DFT results

compound, symmetry, system, functional, remark, result
ordered Si0.5Ge0.5, "Ama2, #40", "point defect v(Ge)^{×} (next to 3 Ge and 1 Si), 32-atom cell, Ge-rich growth conditions", PET-MAD-S 1.6 (machine-learned potential), -, formation energy 3.06 eV
Ti2TaRu3, Cmmm, -, DFT-PBEsol, doubtful, D(E) averaged from about 0.4 eV below to about 0.4 eV above E_F 0.582 states/eV per atom